- Nb₆V₇ (R3̄m): MS-B86bl density of electronic states g(E) within roughly 0.4 eV on either side of the Fermi level 1.064 states/eV per atom
- Ti₂AsPSe₈ (C2/m), -1.2% biaxial strain in the (001) plane: r²SCAN+D3(BJ) density of electronic states g(E) within roughly 0.4 eV on either side of the Fermi level 0.342 states/eV per atom, total energy per atom referenced to zero strain 1.679 meV atom⁻¹, mean biaxial stress (tension positive) -0.935 GPa
- Ga₃B₃N₄P₂ (P3m1): r²SCAN density of electronic states g(E) within roughly 0.4 eV on either side of the Fermi level 0.089 states/eV per atom
- Y₂HfScZn₁₂ (P6̄m2): rSCAN density of electronic states g(E) within roughly 0.4 eV on either side of the Fermi level 0.417 states/eV per atom
- Ag₃BiO₄ (P1): GGA-PBEsol density of electronic states g(E) within roughly 0.4 eV on either side of the Fermi level 0.496 states/eV per atom, total energy with respect to the I4̄2m-ordered phase -86.38 meV atom⁻¹
- Zr₄Ti₄CuAg₃ (I4mm): rVV10 density of electronic states g(E) within roughly 0.4 eV on either side of the Fermi level 0.981 states/eV per atom
- Hf3Zr2CrN6 (P2/m), +2% uniaxial strain along [100]: GGA-PBEsol (remark: doubtful) density of electronic states g(E) within roughly 0.4 eV on either side of the Fermi level 0.343 states/eV per atom, maximum local spin moment 2.075 μB, total energy per atom referenced to zero strain -23.41 meV atom⁻¹
- Ta5WRu6 (Immm): WC density of electronic states g(E) within roughly 0.4 eV on either side of the Fermi level 0.547 states/eV per atom
- Mo2VPtSe8 (P2/m), at 2 GPa: r²SCAN+rVV10 (remark: doubtful: the average over energy may be far from the value at the Fermi level itself, and can even change the other way) density of electronic states g(E) within roughly 0.4 eV on either side of the Fermi level 0.623 states/eV per atom
- Nb₂MnSe₄ (C2/m), spins alternating (010) planes: GGA-PBEsol density of electronic states g(E) within roughly 0.4 eV on either side of the Fermi level 0.475 states/eV per atom, maximum local spin moment 3.678 μB, E − E_FM (FM-initialized reference) -23.26 meV per Mn atom
- Ru₄Rh₂NiAl₇ (C2/m), at 6 GPa: SOGGA density of electronic states g(E) within roughly 0.4 eV on either side of the Fermi level 0.329 states/eV per atom
- Mg₂Ta₃O₈ (C2/m): vdW-DF2 (remark: doubtful: a missing or small moment may come from starting with too little spin, or none) density of electronic states g(E) within roughly 0.4 eV on either side of the Fermi level 0.260 states/eV per atom
- Pt₅SSe₈Te (P3m1), +2.25% biaxial strain in the (0001) plane: rev-vdW-DF2 density of electronic states g(E) within roughly 0.4 eV on either side of the Fermi level 0.311 states/eV per atom, total energy per atom referenced to zero strain 10.75 meV atom⁻¹, mean biaxial stress (tension positive) 3.765 GPa
- MnPt₇ (I4/mmm), +0.75% uniaxial strain along [001]: r²SCAN density of electronic states g(E) within roughly 0.4 eV on either side of the Fermi level 1.037 states/eV per atom, maximum local spin moment 4.141 μB
- Cu₃AgPb₂Te₆ (P1), -1.5% uniaxial strain along [001]: HSE density of electronic states g(E) within roughly 0.4 eV on either side of the Fermi level 0.185 states/eV per atom, total energy per atom referenced to zero strain 1.056 meV atom⁻¹, uniaxial stress (+ tensile, − compressive) -0.720 GPa
- Ti₂WMoCo₈ (P3m1): r²SCAN+rVV10 (remark: doubtful) density of electronic states g(E) within roughly 0.4 eV on either side of the Fermi level 1.086 states/eV per atom, near-E_F spin polarization -34.84 %, maximum local spin moment 1.759 μB
- Hf₃Zr₂NbN₆ (P3m1): HSE density of electronic states g(E) within roughly 0.4 eV on either side of the Fermi level 0.222 states/eV per atom
- TaNiGe (Pnma): TPSS density of electronic states g(E) within roughly 0.4 eV on either side of the Fermi level 0.552 states/eV per atom
- C₅H₆N₂Se₄ (P1̄), at 6 GPa: r²SCAN+D3(BJ) density of electronic states g(E) within roughly 0.4 eV on either side of the Fermi level 0.067 states/eV per atom
- Ba₂FeCu₃Ga₁₀ (Cm), at 2.5 GPa: DFT-LDA density of electronic states g(E) within roughly 0.4 eV on either side of the Fermi level 0.385 states/eV per atom
- VAu2 (Cmcm), -1.5% uniaxial strain along [100]: r²SCAN density of electronic states g(E) within roughly 0.4 eV on either side of the Fermi level 0.601 states/eV per atom, maximum local spin moment 2.137 μB
- RhAgP₂O₈ (C2/m): MS-PBEl density of electronic states g(E) within roughly 0.4 eV on either side of the Fermi level 0.427 states/eV per atom, near-E_F spin polarization -17.01 %, maximum local spin moment 0.366 μB
- Ag₂CuAsS₄ (Ama2): mTASK density of electronic states g(E) within roughly 0.4 eV on either side of the Fermi level 0.492 states/eV per atom
- Sc3RhGaAl2SnGe (Ima2): r²SCAN density of electronic states g(E) within roughly 0.4 eV on either side of the Fermi level 0.333 states/eV per atom, total energy with respect to the Pm-ordered phase 1.614 meV atom⁻¹
- Nb₁₁W (Immm), +1.5% uniaxial strain along [010], other dimensions held: r²SCAN density of electronic states g(E) within roughly 0.4 eV on either side of the Fermi level 1.295 states/eV per atom, total energy per atom referenced to zero strain 2.647 meV atom⁻¹, uniaxial stress (+ tensile, − compressive) 3.084 GPa
- Zr₄S₂Se₅Te (P3m1), +0.75% biaxial strain in the (0001) plane: r²SCAN+rVV10 density of electronic states g(E) within roughly 0.4 eV on either side of the Fermi level 0.209 states/eV per atom
- CoAuCuBi₃ (P3̄m1): r²SCAN density of electronic states g(E) within roughly 0.4 eV on either side of the Fermi level 0.602 states/eV per atom
- Cr₃Mo₃Si₂ (R3̄), at 5 GPa: BLYP density of electronic states g(E) within roughly 0.4 eV on either side of the Fermi level 0.671 states/eV per atom
- Fe₅Pb (P4/mmm), spins alternating (110) planes: r²SCAN density of electronic states g(E) within roughly 0.4 eV on either side of the Fermi level 0.939 states/eV per atom, maximum local spin moment 2.886 μB, ΔE relative to the FM-initialized calculation 306.3 meV per Fe atom
- Cr₇Se₈ (C2/m): v2-sregTM density of electronic states g(E) within roughly 0.4 eV on either side of the Fermi level 0.531 states/eV per atom, near-E_F spin polarization 25.51 %, maximum local spin moment 3.253 μB
- RePt₂ (I4₁/amd): GGA-PBEsol density of electronic states g(E) within roughly 0.4 eV on either side of the Fermi level 0.959 states/eV per atom
- Ag₂ZnSnS₂Te₂ (P1): r²SCAN density of electronic states g(E) within roughly 0.4 eV on either side of the Fermi level 0.310 states/eV per atom